Relaxed structures from a DFT study of the etch step NF3(g) → F (on 1 Zn) + F (on 2 Zn) + NF (on 1 O), with the surface's Zn-O formed, and Zn-O parted (NF3 breaking its N-F bond) on bare wurtzite ZnO(10-10)

They can include metastable forms, forms that only their symmetry keeps from distorting, and reference structures, such as a clean host or a free molecule. Many lattices were held, and may come from another functional. Learned potentials proposed many of the starting structures, and made any amorphous part.

A slab (3 F, 1 N, 64 O and 64 Zn atoms), relaxed in r2SCAN+rVV10 with the first 64 atoms held:
132
Lattice="12.9027 0 0 0 10.3924 0 0 0 25" pbc="T T F"
O 1.611 1.972 6
O 4.837 1.972 6
O 8.062 1.972 6
O 11.288 1.972 6
O 1.611 7.168 6
O 4.837 7.168 6
O 8.062 7.168 6
O 11.288 7.168 6
Zn 1.607 0.163 6.344
Zn 4.833 0.163 6.344
Zn 8.059 0.163 6.344
Zn 11.284 0.163 6.344
Zn 1.607 5.359 6.344
Zn 4.833 5.359 6.344
Zn 8.059 5.359 6.344
Zn 11.284 5.359 6.344
Zn 3.224 2.578 6.815
Zn 6.45 2.578 6.815
Zn 9.675 2.578 6.815
Zn 12.901 2.578 6.815
Zn 3.224 7.774 6.815
Zn 6.45 7.774 6.815
Zn 9.675 7.774 6.815
Zn 12.901 7.774 6.815
O 3.22 4.541 6.964
O 6.446 4.541 6.964
O 9.671 4.541 6.964
O 12.897 4.541 6.964
O 3.22 9.737 6.964
O 6.446 9.737 6.964
O 9.671 9.737 6.964
O 12.897 9.737 6.964
O 0.003 1.941 8.765
O 3.228 1.941 8.765
O 6.454 1.941 8.765
O 9.68 1.941 8.765
O 0.003 7.137 8.765
O 3.228 7.137 8.765
O 6.454 7.137 8.765
O 9.68 7.137 8.765
Zn -0.001 5.179 8.878
Zn 3.225 5.179 8.878
Zn 6.45 5.179 8.878
Zn 9.676 5.179 8.878
Zn -0.001 10.376 8.878
Zn 3.225 10.376 8.878
Zn 6.45 10.376 8.878
Zn 9.676 10.376 8.878
Zn 1.616 2.556 9.675
Zn 4.841 2.556 9.675
Zn 8.067 2.556 9.675
Zn 11.293 2.556 9.675
Zn 1.616 7.752 9.675
Zn 4.841 7.752 9.675
Zn 8.067 7.752 9.675
Zn 11.293 7.752 9.675
O 1.612 4.53 9.758
O 4.838 4.53 9.758
O 8.064 4.53 9.758
O 11.289 4.53 9.758
O 1.612 9.726 9.758
O 4.838 9.726 9.758
O 8.064 9.726 9.758
O 11.289 9.726 9.758
O 1.63 1.932 11.56
O 4.852 1.936 11.564
O 8.082 1.931 11.561
O 11.312 1.936 11.564
Zn 1.631 5.152 11.645
Zn 4.86 5.151 11.645
Zn 8.084 5.153 11.646
Zn 11.306 5.151 11.645
O 1.631 7.129 11.561
O 4.859 7.128 11.561
O 8.082 7.13 11.563
O 11.305 7.128 11.56
Zn 1.632 10.35 11.643
Zn 8.083 10.347 11.647
Zn 4.859 10.353 11.644
Zn 11.307 10.353 11.644
Zn 6.469 2.58 12.442
Zn 9.697 2.581 12.444
Zn 0.016 7.773 12.443
Zn 3.246 7.775 12.442
Zn 6.47 7.778 12.447
Zn 9.696 7.778 12.447
Zn 0.026 2.584 12.457
Zn 3.235 2.581 12.457
O 0.015 4.545 12.56
O 3.245 4.543 12.559
O 6.47 4.541 12.567
O 9.693 4.541 12.568
O 0.016 9.734 12.559
O 3.244 9.736 12.56
O 6.468 9.738 12.567
O 9.695 9.738 12.568
O 0.024 1.949 14.362
O 3.244 1.946 14.364
O 6.478 1.945 14.36
O 9.693 1.945 14.361
O 0.019 7.141 14.36
O 3.249 7.142 14.359
O 6.468 7.142 14.363
O 9.703 7.143 14.364
Zn 0.025 5.17 14.51
Zn 3.241 5.17 14.506
Zn 6.465 5.177 14.519
Zn 9.703 5.179 14.522
Zn 0.017 10.377 14.498
Zn 3.247 10.374 14.503
Zn 6.473 10.373 14.521
Zn 9.694 10.373 14.521
Zn 4.861 2.761 14.972
Zn 8.086 2.778 14.98
Zn 11.311 2.762 14.975
Zn 1.634 7.965 14.971
Zn 4.858 7.969 14.982
Zn 8.086 7.953 14.984
Zn 11.315 7.971 14.983
Zn 1.636 2.734 15.082
O 1.634 4.574 15.336
O 4.854 4.569 15.34
O 8.084 4.585 15.344
O 11.314 4.57 15.342
O 1.631 9.777 15.335
O 4.854 9.778 15.347
O 8.083 9.763 15.344
O 11.313 9.78 15.346
N 1.59 1.812 17.256
F 0.504 1.048 17.596
F 2.654 1.042 17.64
F 1.572 2.8 18.21

A slab (3 F, 1 N, 64 O and 64 Zn atoms), relaxed in r2SCAN+rVV10 with the first 64 atoms held:
132
Lattice="12.9027 0 0 0 10.3924 0 0 0 25" pbc="T T F"
O 1.611 1.972 6
O 4.837 1.972 6
O 8.062 1.972 6
O 11.288 1.972 6
O 1.611 7.168 6
O 4.837 7.168 6
O 8.062 7.168 6
O 11.288 7.168 6
Zn 1.607 0.163 6.344
Zn 4.833 0.163 6.344
Zn 8.059 0.163 6.344
Zn 11.284 0.163 6.344
Zn 1.607 5.359 6.344
Zn 4.833 5.359 6.344
Zn 8.059 5.359 6.344
Zn 11.284 5.359 6.344
Zn 3.224 2.578 6.815
Zn 6.45 2.578 6.815
Zn 9.675 2.578 6.815
Zn 12.901 2.578 6.815
Zn 3.224 7.774 6.815
Zn 6.45 7.774 6.815
Zn 9.675 7.774 6.815
Zn 12.901 7.774 6.815
O 3.22 4.541 6.964
O 6.446 4.541 6.964
O 9.671 4.541 6.964
O 12.897 4.541 6.964
O 3.22 9.737 6.964
O 6.446 9.737 6.964
O 9.671 9.737 6.964
O 12.897 9.737 6.964
O 0.003 1.941 8.765
O 3.228 1.941 8.765
O 6.454 1.941 8.765
O 9.68 1.941 8.765
O 0.003 7.137 8.765
O 3.228 7.137 8.765
O 6.454 7.137 8.765
O 9.68 7.137 8.765
Zn -0.001 5.179 8.878
Zn 3.225 5.179 8.878
Zn 6.45 5.179 8.878
Zn 9.676 5.179 8.878
Zn -0.001 10.376 8.878
Zn 3.225 10.376 8.878
Zn 6.45 10.376 8.878
Zn 9.676 10.376 8.878
Zn 1.616 2.556 9.675
Zn 4.841 2.556 9.675
Zn 8.067 2.556 9.675
Zn 11.293 2.556 9.675
Zn 1.616 7.752 9.675
Zn 4.841 7.752 9.675
Zn 8.067 7.752 9.675
Zn 11.293 7.752 9.675
O 1.612 4.53 9.758
O 4.838 4.53 9.758
O 8.064 4.53 9.758
O 11.289 4.53 9.758
O 1.612 9.726 9.758
O 4.838 9.726 9.758
O 8.064 9.726 9.758
O 11.289 9.726 9.758
O 1.637 1.923 11.543
O 11.28 7.147 11.545
O 4.828 1.926 11.571
O 8.071 1.932 11.57
O 11.292 1.919 11.567
Zn 1.614 5.194 11.616
Zn 4.871 5.199 11.622
Zn 11.261 5.18 11.621
O 8.095 7.148 11.601
O 1.648 7.16 11.552
O 4.814 7.178 11.611
Zn 4.852 10.339 11.637
Zn 11.258 10.339 11.626
Zn 1.643 10.358 11.615
Zn 8.082 5.166 11.651
Zn 8.08 10.339 11.656
Zn 0.03 2.546 12.443
O 12.898 4.491 12.428
Zn 0.013 7.787 12.433
Zn 3.209 2.609 12.458
Zn 6.449 2.575 12.454
Zn 9.688 2.578 12.471
O 3.24 4.568 12.499
Zn 6.467 7.779 12.486
O 0.025 9.765 12.532
O 6.456 4.544 12.555
O 9.685 4.544 12.585
Zn 9.728 7.746 12.571
Zn 3.183 7.757 12.591
O 3.216 9.742 12.609
O 6.453 9.745 12.575
O 9.683 9.717 12.581
O 12.879 7.025 14.176
Zn 12.677 0.098 14.314
Zn 12.76 5.061 14.302
Zn 3.445 0.14 14.382
O 6.446 1.925 14.377
O 9.677 1.876 14.371
O 0.071 2.003 14.37
O 3.172 2.034 14.368
Zn 3.308 5.122 14.395
O 6.443 7.156 14.415
Zn 6.468 5.18 14.507
O 3.142 7.143 14.51
O 9.804 7.17 14.503
Zn 6.488 10.341 14.536
Zn 9.703 5.202 14.552
Zn 9.683 10.279 14.552
Zn 4.841 2.746 15.024
Zn 8.082 2.744 14.978
Zn 11.285 2.678 15.023
Zn 8.119 7.884 15.048
Zn 4.794 7.921 15.065
O 1.584 4.767 15.235
O 11.29 4.493 15.347
O 4.854 4.569 15.333
O 8.075 4.558 15.315
Zn 11.552 7.856 15.327
O 11.331 9.737 15.342
O 4.837 9.758 15.344
Zn 1.599 2.845 15.422
O 8.064 9.711 15.369
Zn 1.46 6.834 15.479
O 1.563 9.899 15.591
F 0.186 7.525 16.718
N 1.37 10.074 16.749
F 1.779 1.786 16.941
F 2.542 9.648 17.459

A slab (3 F, 1 N, 64 O and 64 Zn atoms), relaxed in r2SCAN+rVV10 with the first 64 atoms held:
132
Lattice="12.9027 0 0 0 10.3924 0 0 0 25" pbc="T T F"
O 1.611 1.972 6
O 4.837 1.972 6
O 8.062 1.972 6
O 11.288 1.972 6
O 1.611 7.168 6
O 4.837 7.168 6
O 8.062 7.168 6
O 11.288 7.168 6
Zn 1.607 0.163 6.344
Zn 4.833 0.163 6.344
Zn 8.059 0.163 6.344
Zn 11.284 0.163 6.344
Zn 1.607 5.359 6.344
Zn 4.833 5.359 6.344
Zn 8.059 5.359 6.344
Zn 11.284 5.359 6.344
Zn 3.224 2.578 6.815
Zn 6.45 2.578 6.815
Zn 9.675 2.578 6.815
Zn 12.901 2.578 6.815
Zn 3.224 7.774 6.815
Zn 6.45 7.774 6.815
Zn 9.675 7.774 6.815
Zn 12.901 7.774 6.815
O 3.22 4.541 6.964
O 6.446 4.541 6.964
O 9.671 4.541 6.964
O 12.897 4.541 6.964
O 3.22 9.737 6.964
O 6.446 9.737 6.964
O 9.671 9.737 6.964
O 12.897 9.737 6.964
O 0.003 1.941 8.765
O 3.228 1.941 8.765
O 6.454 1.941 8.765
O 9.68 1.941 8.765
O 0.003 7.137 8.765
O 3.228 7.137 8.765
O 6.454 7.137 8.765
O 9.68 7.137 8.765
Zn -0.001 5.179 8.878
Zn 3.225 5.179 8.878
Zn 6.45 5.179 8.878
Zn 9.676 5.179 8.878
Zn -0.001 10.376 8.878
Zn 3.225 10.376 8.878
Zn 6.45 10.376 8.878
Zn 9.676 10.376 8.878
Zn 1.616 2.556 9.675
Zn 4.841 2.556 9.675
Zn 8.067 2.556 9.675
Zn 11.293 2.556 9.675
Zn 1.616 7.752 9.675
Zn 4.841 7.752 9.675
Zn 8.067 7.752 9.675
Zn 11.293 7.752 9.675
O 1.612 4.53 9.758
O 4.838 4.53 9.758
O 8.064 4.53 9.758
O 11.289 4.53 9.758
O 1.612 9.726 9.758
O 4.838 9.726 9.758
O 8.064 9.726 9.758
O 11.289 9.726 9.758
O 1.62 1.934 11.563
O 4.85 1.93 11.561
O 8.082 1.934 11.563
O 11.301 1.93 11.56
Zn 1.625 5.148 11.646
Zn 8.072 5.149 11.646
Zn 4.85 5.15 11.646
Zn 11.3 5.15 11.645
O 1.624 7.126 11.561
O 4.848 7.127 11.562
O 8.072 7.126 11.56
O 11.299 7.127 11.56
Zn 4.847 10.345 11.647
Zn 11.299 10.348 11.644
Zn 1.626 10.35 11.644
Zn 8.071 10.351 11.644
Zn 3.236 2.575 12.444
Zn 6.466 2.575 12.444
Zn 0.01 7.769 12.444
Zn 3.235 7.773 12.447
Zn 6.462 7.774 12.447
Zn 9.686 7.768 12.445
Zn 0.003 2.58 12.457
Zn 9.698 2.583 12.458
O 0.01 4.541 12.56
O 3.237 4.536 12.564
O 6.46 4.536 12.566
O 9.685 4.543 12.561
O 0.011 9.731 12.556
O 3.234 9.734 12.568
O 6.461 9.734 12.566
O 9.684 9.73 12.557
O 0.016 1.943 14.363
O 3.242 1.937 14.361
O 6.467 1.937 14.36
O 9.693 1.944 14.362
O 0.007 7.134 14.36
O 3.237 7.136 14.362
O 6.466 7.136 14.362
O 9.694 7.135 14.362
Zn 3.234 5.17 14.516
Zn 6.465 5.171 14.517
Zn 9.697 5.164 14.515
Zn 12.901 5.163 14.511
Zn 0.02 10.372 14.495
Zn 3.235 10.364 14.523
Zn 6.464 10.365 14.519
Zn 9.681 10.372 14.496
Zn 1.631 2.764 14.973
Zn 4.856 2.761 14.977
Zn 8.081 2.761 14.975
Zn 1.62 7.95 14.982
Zn 4.852 7.954 14.981
Zn 8.081 7.955 14.981
Zn 11.302 7.972 14.974
Zn 11.307 2.72 15.084
O 1.619 4.572 15.339
O 4.849 4.57 15.339
O 8.078 4.569 15.342
O 11.3 4.559 15.343
O 1.619 9.76 15.344
O 4.85 9.763 15.343
O 8.08 9.764 15.344
O 11.302 9.783 15.329
N 11.304 1.813 17.261
F 12.366 1.032 17.63
F 10.217 1.063 17.625
F 11.316 2.806 18.211

A slab (3 F, 1 N, 64 O and 64 Zn atoms), relaxed in r2SCAN+rVV10 with the first 64 atoms held:
132
Lattice="12.9027 0 0 0 10.3924 0 0 0 25" pbc="T T F"
O 1.611 1.972 6
O 4.837 1.972 6
O 8.062 1.972 6
O 11.288 1.972 6
O 1.611 7.168 6
O 4.837 7.168 6
O 8.062 7.168 6
O 11.288 7.168 6
Zn 1.607 0.163 6.344
Zn 4.833 0.163 6.344
Zn 8.059 0.163 6.344
Zn 11.284 0.163 6.344
Zn 1.607 5.359 6.344
Zn 4.833 5.359 6.344
Zn 8.059 5.359 6.344
Zn 11.284 5.359 6.344
Zn 3.224 2.578 6.815
Zn 6.45 2.578 6.815
Zn 9.675 2.578 6.815
Zn 12.901 2.578 6.815
Zn 3.224 7.774 6.815
Zn 6.45 7.774 6.815
Zn 9.675 7.774 6.815
Zn 12.901 7.774 6.815
O 3.22 4.541 6.964
O 6.446 4.541 6.964
O 9.671 4.541 6.964
O 12.897 4.541 6.964
O 3.22 9.737 6.964
O 6.446 9.737 6.964
O 9.671 9.737 6.964
O 12.897 9.737 6.964
O 0.003 1.941 8.765
O 3.228 1.941 8.765
O 6.454 1.941 8.765
O 9.68 1.941 8.765
O 0.003 7.137 8.765
O 3.228 7.137 8.765
O 6.454 7.137 8.765
O 9.68 7.137 8.765
Zn -0.001 5.179 8.878
Zn 3.225 5.179 8.878
Zn 6.45 5.179 8.878
Zn 9.676 5.179 8.878
Zn -0.001 10.376 8.878
Zn 3.225 10.376 8.878
Zn 6.45 10.376 8.878
Zn 9.676 10.376 8.878
Zn 1.616 2.556 9.675
Zn 4.841 2.556 9.675
Zn 8.067 2.556 9.675
Zn 11.293 2.556 9.675
Zn 1.616 7.752 9.675
Zn 4.841 7.752 9.675
Zn 8.067 7.752 9.675
Zn 11.293 7.752 9.675
O 1.612 4.53 9.758
O 4.838 4.53 9.758
O 8.064 4.53 9.758
O 11.289 4.53 9.758
O 1.612 9.726 9.758
O 4.838 9.726 9.758
O 8.064 9.726 9.758
O 11.289 9.726 9.758
O 1.629 1.934 11.562
O 4.854 1.935 11.562
O 8.078 1.934 11.564
O 11.308 1.934 11.564
Zn 1.627 5.151 11.645
Zn 4.859 5.151 11.645
Zn 8.082 5.152 11.645
Zn 11.306 5.152 11.645
O 1.626 7.129 11.561
O 4.858 7.129 11.56
O 8.081 7.129 11.561
O 11.305 7.129 11.561
Zn 11.308 10.35 11.647
Zn 1.626 10.352 11.643
Zn 4.859 10.352 11.643
Zn 8.081 10.35 11.646
Zn 9.694 2.581 12.446
Zn 0.015 7.779 12.445
Zn 3.243 7.773 12.438
Zn 6.47 7.78 12.444
Zn 9.694 7.777 12.446
Zn 0.02 2.58 12.455
Zn 3.242 2.583 12.453
Zn 6.464 2.58 12.454
O 0.014 4.54 12.563
O 3.241 4.544 12.557
O 6.469 4.54 12.563
O 9.693 4.541 12.566
O 0.016 9.74 12.569
O 3.242 9.735 12.553
O 6.466 9.74 12.569
O 9.693 9.738 12.566
O 0.024 1.947 14.371
O 6.468 1.946 14.37
O 9.697 1.946 14.363
O 3.247 1.95 14.36
O 0.017 7.142 14.359
O 3.245 7.143 14.353
O 6.474 7.143 14.359
O 9.697 7.142 14.363
Zn 0.016 5.176 14.513
Zn 3.242 5.174 14.505
Zn 6.468 5.177 14.512
Zn 9.693 5.177 14.518
Zn 0.02 10.375 14.524
Zn 3.245 10.374 14.486
Zn 6.465 10.374 14.523
Zn 9.694 10.374 14.517
Zn 1.635 2.765 15.017
Zn 4.86 2.767 15.013
Zn 8.084 2.767 14.984
Zn 11.312 2.767 14.983
Zn 1.633 7.96 14.974
Zn 4.859 7.959 14.975
Zn 8.086 7.964 14.984
Zn 11.31 7.964 14.984
O 1.63 4.586 15.336
O 4.855 4.587 15.336
O 8.08 4.576 15.342
O 11.306 4.576 15.342
O 1.638 9.768 15.342
O 4.849 9.767 15.345
O 8.081 9.773 15.345
O 11.307 9.773 15.345
N 3.237 1.032 17.214
F 2.15 1.925 17.371
F 4.321 1.925 17.376
F 3.235 0.388 18.403

A slab (3 F, 1 N, 64 O and 64 Zn atoms), relaxed in r2SCAN+rVV10 with the first 64 atoms held:
132
Lattice="12.9027 0 0 0 10.3924 0 0 0 25" pbc="T T F"
O 1.611 1.972 6
O 4.837 1.972 6
O 8.062 1.972 6
O 11.288 1.972 6
O 1.611 7.168 6
O 4.837 7.168 6
O 8.062 7.168 6
O 11.288 7.168 6
Zn 1.607 0.163 6.344
Zn 4.833 0.163 6.344
Zn 8.059 0.163 6.344
Zn 11.284 0.163 6.344
Zn 1.607 5.359 6.344
Zn 4.833 5.359 6.344
Zn 8.059 5.359 6.344
Zn 11.284 5.359 6.344
Zn 3.224 2.578 6.815
Zn 6.45 2.578 6.815
Zn 9.675 2.578 6.815
Zn 12.901 2.578 6.815
Zn 3.224 7.774 6.815
Zn 6.45 7.774 6.815
Zn 9.675 7.774 6.815
Zn 12.901 7.774 6.815
O 3.22 4.541 6.964
O 6.446 4.541 6.964
O 9.671 4.541 6.964
O 12.897 4.541 6.964
O 3.22 9.737 6.964
O 6.446 9.737 6.964
O 9.671 9.737 6.964
O 12.897 9.737 6.964
O 0.003 1.941 8.765
O 3.228 1.941 8.765
O 6.454 1.941 8.765
O 9.68 1.941 8.765
O 0.003 7.137 8.765
O 3.228 7.137 8.765
O 6.454 7.137 8.765
O 9.68 7.137 8.765
Zn -0.001 5.179 8.878
Zn 3.225 5.179 8.878
Zn 6.45 5.179 8.878
Zn 9.676 5.179 8.878
Zn -0.001 10.376 8.878
Zn 3.225 10.376 8.878
Zn 6.45 10.376 8.878
Zn 9.676 10.376 8.878
Zn 1.616 2.556 9.675
Zn 4.841 2.556 9.675
Zn 8.067 2.556 9.675
Zn 11.293 2.556 9.675
Zn 1.616 7.752 9.675
Zn 4.841 7.752 9.675
Zn 8.067 7.752 9.675
Zn 11.293 7.752 9.675
O 1.612 4.53 9.758
O 4.838 4.53 9.758
O 8.064 4.53 9.758
O 11.289 4.53 9.758
O 1.612 9.726 9.758
O 4.838 9.726 9.758
O 8.064 9.726 9.758
O 11.289 9.726 9.758
O 1.631 1.929 11.561
O 4.855 1.931 11.563
O 8.084 1.931 11.563
O 11.308 1.93 11.561
Zn 1.633 5.149 11.645
Zn 4.858 5.149 11.646
Zn 8.082 5.15 11.645
Zn 11.309 5.149 11.645
O 1.632 7.126 11.562
O 4.856 7.126 11.561
O 8.083 7.126 11.561
O 11.31 7.126 11.562
Zn 1.632 10.346 11.647
Zn 4.857 10.347 11.646
Zn 8.083 10.347 11.646
Zn 11.31 10.346 11.647
Zn 0.02 2.574 12.449
Zn 6.47 2.577 12.447
Zn 0.021 7.773 12.448
Zn 3.245 7.775 12.448
Zn 6.47 7.773 12.446
Zn 9.697 7.774 12.445
Zn 3.241 2.574 12.454
Zn 9.698 2.575 12.451
O 0.018 4.535 12.56
O 3.244 4.535 12.561
O 6.469 4.537 12.564
O 9.694 4.536 12.56
O 0.018 9.732 12.565
O 3.243 9.735 12.566
O 6.469 9.733 12.563
O 9.695 9.734 12.563
O 0.025 1.936 14.36
O 3.243 1.938 14.371
O 6.474 1.938 14.362
O 9.704 1.938 14.367
O 0.024 7.131 14.363
O 3.25 7.134 14.361
O 6.475 7.133 14.36
O 9.7 7.134 14.359
Zn 0.022 5.164 14.506
Zn 3.249 5.168 14.508
Zn 6.471 5.168 14.517
Zn 9.695 5.167 14.509
Zn 0.023 10.364 14.519
Zn 3.243 10.364 14.521
Zn 6.471 10.365 14.516
Zn 9.699 10.365 14.516
Zn 11.319 2.748 15.003
Zn 1.631 2.754 15.007
Zn 4.861 2.755 14.987
Zn 8.089 2.756 14.985
Zn 1.637 7.946 14.993
Zn 4.864 7.953 14.984
Zn 8.089 7.953 14.982
Zn 11.314 7.951 14.983
O 1.637 4.573 15.338
O 4.858 4.565 15.34
O 8.084 4.566 15.339
O 11.307 4.568 15.331
O 1.632 9.757 15.346
O 4.859 9.763 15.341
O 8.085 9.763 15.339
O 11.311 9.761 15.341
F 12.894 2.997 17.377
N 12.843 4.357 17.783
F 11.703 4.352 18.552
F 0.928 4.374 18.743
